DFT results

According to HSE06 ΔSCF on r2SCAN geometries, an O atom (neighbours Ga at 1.94 Å (which has 4 O), Zn at 2.01 Å (4 O), Zn at 2.04 Å (4 O), Ga at 2.14 Å (4 O); 2.61 Å from the defect) at an O vacancy (charge 0; the missing O was bonded to 3 Ga; nearest metals Ga at 1.6 Å, Ga at 1.7 Å, Ga at 2.4 Å, Zn at 3.0 Å and Zn at 3.4 Å) in amorphous oxide of Ga and Zn in the atomic ratio 1:1 (remark: not checked against measurements; a learned potential made the glass) has an O 1s binding energy relative to the average for oxygen in the defect-free film of 0.45 eV.
At the r2SCAN ΔSCF on r2SCAN+rVV10 geometries level, an O atom (bonded to C, and to Cu of the surface) of intact adsorbed HCOOH on bare (111) face of Cu<sub>2</sub>O (adsorption density 0.81 nm⁻²) (remark: not checked against measurements; another termination may be more stable; the surface is metastable, as it has a lower form; partly dissociated, with a bond stretched by over 18%; includes a rearrangement of the slab) shows an O 1s binding energy minus that of O bonded to C in gaseous HCOOH of -1.08 eV, an initial-state contribution to the O 1s core-level shift relative to O bonded to C in gas-phase HCOOH of 1.34 eV and a final-state contribution to the O 1s core-level shift relative to O bonded to C in gas-phase HCOOH of -2.42 eV.
According to r2SCAN ΔSCF, an O atom (neighbours Ga at 1.84 Å (which has 5 O), Ga at 1.85 Å (4 O), In at 2.15 Å (6 O)) in amorphous oxide of In and Ga in the atomic ratio 1:2 (non-defective cell, melt-quench realization 7) (remark: not checked against measurements; a learned potential made the glass) has an O 1s binding energy relative to the average for oxygen in the defect-free film of -0.06 eV.
According to LAK ΔSCF on r2SCAN geometries, an O atom (neighbours Ga at 2.08 Å (which has 4 O), In at 2.09 Å (5 O), In at 2.19 Å (6 O), In at 2.31 Å (6 O); 2.68 Å from the defect) at an O vacancy holding one H (charge +1; as H on metal; the missing O was bonded to 2 In and 1 Ga; nearest metals Ga at 1.8 Å, In at 2.1 Å, In at 2.6 Å, In at 3.2 Å and In at 3.7 Å) in a-InGaZnO (In:Ga:Zn = 3:1:1) (remark: not checked against measurements; a learned potential made the glass; without the cell's charged background, about 0.2 eV higher per unit of positive charge) has an O 1s binding energy relative to the average for oxygen in the defect-free film of 0.22 eV.
According to r2SCAN ΔSCF on HSE06 geometries, an O atom (bonded to 3 Al at 1.82 to 2.11 Å; 4.7 Å from the defect's centre; 6.7 Å into the amorphous Al2O3 from the interface) at an O vacancy (charge +2; 3.8 Å into the amorphous Al2O3 from the interface) in a stack of Al<sub>2</sub>O<sub>3</sub> on (001)-oriented Si (remark: atoms' shifts narrowly missed their lab check; one small model of the interface; includes a wider rearrangement of the stack; an unsure alignment; a final state kept from drawing electrons into an empty level) has an O 1s CLS vs. the same atom with the defect absent of 1.61 eV.
At the HSE06 ΔSCF level, an O atom (bonded to 1 H at 0.97 Å and 2 In at 2.15 to 2.22 Å; bonded to the added H; 6.9 Å into the amorphous InGaZnO4 from the interface) at W on Ga's site with added H (charge +4; 6.7 Å into the amorphous InGaZnO4 from the interface) in a stack of amorphous Al2O3 on amorphous InGaZnO4 (remark: atoms' shifts narrowly missed their lab check; one small model of the interface; includes a wider rearrangement of the stack) shows an oxygen 1s binding energy minus its average over the interior of the amorphous InGaZnO<sub>4</sub> lacking the defect of 2.13 eV.
At the HSE06 ΔSCF on r2SCAN geometries level, an O atom (neighbours Zn at 1.99 Å (which has 4 O), In at 2.10 Å (6 O), In at 2.11 Å (6 O), In at 2.21 Å (4 O); 2.76 Å from the defect) at an O vacancy holding one H (charge -1; as H on metal; the missing O was bonded to 4 In; nearest metals In at 2.0 Å, In at 2.0 Å, In at 2.5 Å, In at 2.5 Å and Zn at 3.4 Å) in a-InGaZnO (In:Ga:Zn = 10:1:1) (remark: not checked against measurements; a learned potential made the glass; it may ionize in a larger cell; metals trap two of the electrons, and in HSE06 such forms are almost never as stable as charge +1; without the cell's charged background, about 0.2 eV higher per unit of positive charge) shows an O 1s binding energy relative to the average for oxygen in the defect-free film of -0.08 eV.
At the r2SCAN ΔSCF on HSE06 geometries level, an O atom (bonded to 1 H at 0.96 Å and 2 Al at 1.82 to 1.98 Å; bonded to the added H; 3.2 Å into the amorphous Al2O3 from the interface at the Si face (0001) of 4H-SiC) at interstitial H (charge +1; 4.0 Å into the amorphous Al2O3 from the interface at the Si face (0001) of 4H-SiC) in a stack of Al2O3 on 4H-SiC(0001) (remark: atoms' shifts narrowly missed their lab check; one small model of the interface) shows an O 1s CLS vs. the same atom with the defect absent of 3.56 eV.
According to PBEsol ΔSCF on r2SCAN+rVV10 geometries, an O atom (in Cl2H2O2V; bonded to H and V; accepting an H bond from O; one of 2 alike) of the adsorbed product of the step O-VOCl2* + H2O → O-VCl2(OH)2* (earlier: VOCl3 binds at O-H and loses Cl as HCl) on (101) surface of α-cristobalite SiO<sub>2</sub> with a single-silanol density of 4.9 nm⁻² (adsorption density 0.61 nm⁻²) (remark: not checked against measurements; the product may have lower forms) has an O 1s binding energy minus that of O bonded to V in gaseous VOCl<sub>3</sub> of -1.06 eV.
According to RPBE ΔSCF on r2SCAN+rVV10 geometries, an O atom (in C2CoNO3; bonded to C; O-C 1.14 Å) of reacted Co(CO)3(NO) (split into C2CoNO3 (on Ir) and CO (on Ir)) on bare Ir(111) slab (adsorption density 0.98 nm⁻²) (remark: not checked against measurements; other products may be lower; a charge-transfer final state, so the main line may lie higher) has an O 1s binding energy shift relative to O bonded to C in gas-phase Co(CO)<sub>3</sub>(NO) (work function of the adsorbate-free surface added) of -2.40 eV.
At the PBEsol ΔSCF on HSE06 geometries level, an O atom (bonded to 1 C at 1.42 Å and 1 Si at 1.61 Å with an angle of 121°; bonded to the added C; 3.9 Å into the amorphous SiO2 from the interface) at an O dangling bond (backed by one Si) with added CH3 (charge 0; 4.8 Å into the amorphous SiO2 from the interface) in a stack of SiO<sub>2</sub> on (001)-oriented Si (remark: atoms' shifts narrowly missed their lab check; one small model of the interface) shows an oxygen 1s binding energy minus its average over the interior of the amorphous SiO<sub>2</sub> lacking the defect of -0.26 eV, a ΔE<sub>init</sub>(O 1s) relative to the mean binding energy inside defect-free a-SiO<sub>2</sub> of -0.22 eV and a final-state contribution to the O 1s core-level shift relative to the mean line inside defect-free amorphous SiO<sub>2</sub> of -0.04 eV.
At the r2SCAN ΔSCF on HSE06 geometries level, an O atom (bonded to 2 Si at 1.61 to 1.68 Å with an angle of 140°; 3.3 Å from the defect's centre; 0.8 Å into the amorphous SiO2 from the interface) at a Si dangling bond (backed by three Si, a centre of the Pb family) (charge -1; 0.5 Å into the Si0.75Ge0.25 from the interface) in a stack of SiO<sub>2</sub> on Si<sub>0.75</sub>Ge<sub>0.25</sub>(110) pseudomorphic to Si (remark: atoms' shifts narrowly missed their lab check; one small model of the interface) shows an O 1s CLS vs. the same atom with the defect absent of -0.54 eV.
According to LAK ΔSCF on r2SCAN geometries, an O atom (neighbours In at 2.10 Å (which has 6 O), In at 2.15 Å (5 O), In at 2.29 Å (5 O), In at 2.42 Å (6 O)) in amorphous oxide of In and Zn in the atomic ratio 5:1 (non-defective cell, melt-quench realization 5) (remark: not checked against measurements; a learned potential made the glass) has an O 1s binding energy relative to the average for oxygen in the defect-free film of 0.22 eV.
According to HSE06 ΔSCF on r2SCAN geometries, an O atom (neighbours Ga at 1.81 Å (which has 3 O), Ga at 1.88 Å (4 O), Zn at 1.98 Å (4 O); 2.61 Å from the defect) at an O vacancy holding two H (charge 0; as two H on metals; the missing O was bonded to 2 Ga and 1 Zn; nearest metals Ga at 1.8 Å, Ga at 1.9 Å, Zn at 2.5 Å, Ga at 2.6 Å and Zn at 3.2 Å) in amorphous In-Ga-Zn oxide (In:Ga:Zn = 1:3:6) (remark: not checked against measurements; a learned potential made the glass) has an O 1s binding energy relative to the average for oxygen in the defect-free film of 0.29 eV.
According to LAK ΔSCF on r2SCAN geometries, the O atom (of those within 4 Å) whose 1s level changes most at interstitial H (charge -1) in amorphous In2O3 (remark: not checked against measurements; a learned potential made the glass; without the cell's charged background, about 0.2 eV higher per unit of positive charge; some sites aren't minima in HSE06; some sites include a lasting rearrangement of the glass; most sites probably have a lower form) has an average O 1s binding energy shift of 28 sites with respect to the O average in the defect-free film of -0.32 eV, an O 1s binding energy minus its mean over O atoms in the defect-free film, lowest of 28 sites of -0.88 eV, an O 1s chemical shift with respect to the average O 1s binding energy in the defect-free film, highest of 28 sites of 0.35 eV, an average O 1s binding energy shift of the 10 O atoms coordinated by 3 In, with respect to the O average in the defect-free film of -0.54 eV and an average O 1s binding energy shift of the 18 O atoms coordinated by 4 In, with respect to the O average in the defect-free film of -0.19 eV.
According to HSE06 ΔSCF, an O atom (bonded to 1 Si at 1.60 Å and 1 Hf at 2.05 Å with an angle of 99°; 4.5 Å from the defect's centre; 0.9 Å into the amorphous SiO2 from the interface) at an O vacancy (charge -2; 0.4 Å into the orthorhombic Hf0.5Zr0.5O2 from the interface) in a stack of o-Hf<sub>0.5</sub>Zr<sub>0.5</sub>O<sub>2</sub>(100)/a-SiO<sub>2</sub> heterostructure (remark: atoms' shifts narrowly missed their lab check; one small model of the interface; the alloy is an ordered stand-in; includes this model's interface dipole) has a chemical shift of the O 1s line relative to its mean in defect-free orthorhombic Hf<sub>0.5</sub>Zr<sub>0.5</sub>O<sub>2</sub> of -0.93 eV.
According to r2SCAN ΔSCF, a pair made of substitutional Y on the Zr site and a missing O atom in ZrSiO<sub>4</sub> (zirconium orthosilicate) [I4<sub>1</sub>/amd] (charge +1, atom: O with 2 Si at 1.65 to 1.75 Å and 1 Zr at 2.33 Å, 4.2 Å from the defect) (remark: such values missed their lab check) has an O 1s core-level shift (CLS) referenced to the ideal bulk crystal of 1.61 eV, an initial-state O 1s binding-energy shift with respect to the pristine crystal of 1.33 eV and a final-state term of the O 1s CLS (referenced to the defect-free bulk) of 0.28 eV.
At the PBEsol ΔSCF on r2SCAN+rVV10 geometries level, an O atom (in C9H21O3Ti; bonded to C and Ti) of the adsorbed product of the step O-H* + Ti(OiPr)4 → O-Ti(OiPr)3* + iPrOH on hydroxylated monoclinic HfO2(-111), with 2.3 terminal OH and 2.3 bridging OH per nm² (coverage 0.76 per nm²) (remark: not checked against measurements; the product may have lower forms) shows a core-level O 1s binding-energy shift relative to O bonded to C and Ti in gaseous Ti(OiPr)4 of -0.01 eV.
At the HSE06 ΔSCF on r2SCAN geometries level, a pair made of substitutional S on the O site and substitutional Zn on the Ga site in monoclinic gallia (charge +3, on the Ga site with 6 O at 1.94 to 2.08 Å and the O site with 4 Ga at 1.87 to 2.07 Å, atom: O with 1 S at 1.59 Å and 1 Ga at 1.93 Å, 1.6 Å from the defect) (remark: such values missed their lab check) shows an O 1s XPS chemical shift vs. the equivalent site in the defect-free crystal of 2.98 eV and an O 1s core-level shift with respect to the site-averaged pristine bulk value of 2.75 eV.
According to r2SCAN ΔSCF, an O atom (neighbours Ga at 1.83 Å (which has 5 O), Ga at 1.88 Å (5 O), Ga at 1.99 Å (6 O); 2.65 Å from the defect) at interstitial H (charge -1; as H on metal; nearest metals Ga at 1.5 Å, In at 2.3 Å, Ga at 3.2 Å, In at 3.3 Å and Ga at 3.3 Å) in amorphous oxide of In and Ga in the atomic ratio 1:1 (remark: not checked against measurements; a learned potential made the glass; usually not the lowest form at this charge; without the cell's charged background, about 0.2 eV higher per unit of positive charge) has an O 1s binding energy relative to the average for oxygen in the defect-free film of 0.31 eV.
At the r2SCAN ΔSCF on HSE06 geometries level, an O atom (bonded to 3 Al at 1.84 to 1.95 Å; 2.7 Å from the defect's centre; 3.2 Å into the amorphous Al2O3 from the interface at the Ga face (0001) of GaN) at an O vacancy (charge +2; 1.1 Å into the amorphous Al2O3 from the interface at the Ga face (0001) of GaN) in a stack of Al<sub>2</sub>O<sub>3</sub>-on-GaN heterostructure with (0001) substrate orientation (remark: atoms' shifts narrowly missed their lab check; one small model of the interface; the glass has partly ordered; includes a wider rearrangement of the stack) shows an oxygen 1s binding energy minus its average over the interior of the amorphous Al<sub>2</sub>O<sub>3</sub> lacking the defect of 0.18 eV.
According to r2SCAN ΔSCF, an O atom (neighbours In at 2.08 Å (which has 4 O), In at 2.09 Å (5 O), In at 2.13 Å (3 O); 2.43 Å from the defect) at an O vacancy (charge 0; the missing O was bonded to 2 In and 1 Ga; nearest metals In at 1.5 Å, Ga at 1.7 Å, Zn at 2.5 Å, In at 2.7 Å and Ga at 3.0 Å) in reduced-density amorphous InGaZnO<sub>4</sub> (ρ = 4.75 g cm⁻³) (remark: not checked against measurements; a learned potential made the glass; includes a lasting rearrangement of the glass) has an O 1s binding energy relative to the average for oxygen in the defect-free film of -0.14 eV.
According to PBEsol ΔSCF on r2SCAN+rVV10 geometries, an O atom (bonded to C; one of 2 alike) of intact adsorbed CoCp(CO)2 on clean Ge(100)-p(2×2) with buckled dimers (adsorption density 0.78 nm⁻²) (remark: not checked against measurements; less sure, as electrons probably drifted into a level that the hole pulls down) has a core-level O 1s binding-energy shift (relative to O bonded to C in gaseous CoCp(CO)2) of -0.46 eV.
According to PBEsol ΔSCF on HSE06 geometries, an O atom (bonded to 3 Al at 1.75 to 1.87 Å; 3.7 Å from the defect's centre; 1.7 Å into the amorphous Al2O3 from the interface) at an O vacancy (charge 0; 3.0 Å into the amorphous Al2O3 from the interface) in a stack of ZrO<sub>2</sub> on Al<sub>2</sub>O<sub>3</sub> (both amorphous) (remark: atoms' shifts narrowly missed their lab check; one small model of the interface; includes this model's interface dipole) has an oxygen 1s binding energy minus its average over the interior of the amorphous ZrO<sub>2</sub> lacking the defect of 1.07 eV, a ΔE<sub>init</sub>(O 1s) relative to the mean binding energy inside defect-free a-ZrO<sub>2</sub> of -0.04 eV and a final-state contribution to the O 1s core-level shift relative to the mean line inside defect-free amorphous ZrO<sub>2</sub> of 1.11 eV.
According to HSE06 ΔSCF on r2SCAN geometries, the O atom (of those within 4 Å) whose 1s level changes most at an O vacancy (charge +2) in amorphous oxide of In and Ga in the atomic ratio 3:1 (remark: not checked against measurements; a learned potential made the glass; without the cell's charged background, about 0.2 eV higher per unit of positive charge; some sites aren't minima in HSE06; some sites include a lasting rearrangement of the glass) has a ΔBE(O 1s) vs. the defect-free film's O mean, avg. of the 6 sites bonded to 3 In + 1 Ga of 0.45 eV and an average O 1s binding energy shift of the 8 O atoms coordinated by 4 In, with respect to the O average in the defect-free film of 0.44 eV.
At the RPBE ΔSCF on r2SCAN+rVV10 geometries level, an O atom (bonded to H and C, and to Al of the surface) of intact adsorbed phenol on bare (110) face of NiAl (adsorption density 1.08 nm⁻²) (remark: not checked against measurements) shows a core-level O 1s binding-energy shift (relative to O bonded to H and C in gaseous phenol, after adding the adsorbate-free surface's work function) of -0.85 eV.
According to LAK ΔSCF on r2SCAN geometries, the O atom (of those within 4 Å) whose 1s level changes most at an O vacancy (charge 0) in a-InGaZnO (In:Ga:Zn = 4:1:1) (remark: not checked against measurements; a learned potential made the glass; some sites may ionize in a larger cell; some sites aren't minima in HSE06; some sites include a lasting rearrangement of the glass) has an average O 1s binding energy shift of 25 sites with respect to the O average in the defect-free film of 0.08 eV, an O 1s binding energy minus its mean over O atoms in the defect-free film, lowest of 25 sites of -0.82 eV, an O 1s chemical shift with respect to the average O 1s binding energy in the defect-free film, highest of 25 sites of 1.25 eV, an O 1s binding energy shift scatter (1σ, 25 sites) of 0.50 eV, a ΔBE(O 1s) vs. the defect-free film's O mean, avg. of the 4 sites bonded to 2 In + 1 Ga of 0.25 eV and a ΔBE(O 1s) vs. the defect-free film's O mean, avg. of the 3 sites bonded to 2 In + 1 Zn of -0.47 eV.
At the HSE06 ΔSCF level, an O atom (bonded to 2 Al at 1.77 Å and 1 Ga at 2.01 Å; 2.3 Å from the defect's centre; 0.9 Å into the amorphous Al2O3 from the interface at the Ga face (0001) of Al0.25Ga0.75N) at interstitial H (charge -1; 0.3 Å into the amorphous Al2O3 from the interface at the Ga face (0001) of Al0.25Ga0.75N) in a stack of Al<sub>2</sub>O<sub>3</sub>-on-Al<sub>0.25</sub>Ga<sub>0.75</sub>N heterostructure with (0001) substrate orientation (remark: atoms' shifts narrowly missed their lab check; one small model of the interface; the glass has partly ordered) shows an oxygen 1s binding energy minus its average over the interior of the amorphous Al<sub>2</sub>O<sub>3</sub> lacking the defect of -0.92 eV.
At the r2SCAN ΔSCF level, an O atom (of a hydroxyl; neighbours Zn at 2.00 Å (which has 4 O), Zn at 2.04 Å (4 O), In at 2.46 Å (6 O); H at 0.995 Å; 1.0 Å from the defect) at interstitial H (charge +1; as a hydroxyl; nearest metals Zn at 2.5 Å, Zn at 2.5 Å, Zn at 2.6 Å, In at 2.7 Å and In at 3.2 Å) in a-InGaZnO (In:Ga:Zn = 2:1:3) (remark: a learned potential made the glass; includes a lasting rearrangement of the glass; without the cell's charged background, about 0.2 eV higher per unit of positive charge) shows an O 1s binding energy relative to the average for oxygen in the defect-free film of 1.64 eV.
At the PBEsol ΔSCF on r2SCAN+rVV10 geometries level, an O atom (bonded to C and Si; one of 2 alike) of intact adsorbed Si(OMe)4 on bare Cu(111) slab (adsorption density 1.14 nm⁻²) (remark: not checked against measurements; the hole is probably overscreened in this small cell) shows a core-level O 1s binding-energy shift (relative to O bonded to C and Si in gaseous Si(OMe)4, after adding the adsorbate-free surface's work function) of -0.08 eV.
According to PBEsol ΔSCF on HSE06 geometries, an O atom (bonded to 2 Ge at 1.74 to 1.80 Å with an angle of 167°; 1.8 Å from the defect's centre; 0.5 Å into the Ge from the interface) at a Ge dangling bond (backed by two Ge and one O) (charge -1; 0.3 Å into the Ge from the interface) in a stack of GeO2 on Ge(001) (remark: atoms' shifts narrowly missed their lab check; one small model of the interface; includes this model's interface dipole) has an oxygen 1s binding energy minus its average over the interior of the amorphous GeO<sub>2</sub> lacking the defect of -1.92 eV, a ΔE<sub>init</sub>(O 1s) relative to the mean binding energy inside defect-free a-GeO<sub>2</sub> of -0.81 eV and a final-state contribution to the O 1s core-level shift relative to the mean line inside defect-free amorphous GeO<sub>2</sub> of -1.11 eV.
According to r2SCAN ΔSCF on r2SCAN+rVV10 geometries, an O atom (bonded to 2 O) of intact adsorbed O3 on bare (10-10) face of GaN (adsorption density 1.01 nm⁻²) (remark: not checked against measurements; at best metastable, as a reacted form is lower; less sure, as electrons probably drifted into a level that the hole pulls down) has an O 1s core-level shift relative to O bonded to 2 O in gas-phase O<sub>3</sub> of -8.99 eV and a screening (final-state) part of the O 1s binding-energy shift vs. O bonded to 2 O in O<sub>3</sub>(g) of -3.42 eV.